[DD-r²SCAN] monoclinic HfO2 (P21/c), C on O's site next to Ca on Hf's site, in its lowest form at each charge (remark: the supercell may bias an open shell's anisotropy; not checked against measurements): slope of the formation energy with tensile biaxial strain in the (001) plane (charge 0) = -191 meV/%, slope of the formation energy with tensile strain under uniaxial stress along [100] (charge 0) = -143 meV/%
[HSE06] ordered Hf0.5Zr0.5O2 (Pc), defect pair of an Al atom occupying a Hf lattice site and a Ta atom occupying a Hf lattice site, an ordered alloy, in its lowest form at each charge (remark: the supercell may bias an open shell's anisotropy; not checked against measurements): slope of the formation energy with tensile biaxial strain in the (001) plane (charge -1, Fermi level at the valence band top) = 67 meV/%, slope of the formation energy with tensile strain under uniaxial stress along [100] (charge -1, Fermi level at the valence band top) = 13 meV/%
[r2SCAN] α-Al2O3 (R-3c), C on O's site next to Zr on Al's site, in its lowest form at each charge (remark: the supercell may bias an open shell's anisotropy; not checked against measurements): slope of the formation energy with tensile biaxial strain in the (001) plane (charge 0) = -431 meV/%, slope of the formation energy with tensile strain under uniaxial stress along [100] (charge 0, minimum over orientations) = -163 meV/%, slope of the formation energy with tensile strain under uniaxial stress along [100] (charge 0, maximum over orientations) = -141 meV/%